Calculated properties

Cd2SnGePSb3 [P1]
functional: MS-PBEl
formation energy referenced to the C2 phases of Cd₂Sn₂PSb₃ and Cd₂Ge₂PSb₃: 3.142 meV atom⁻¹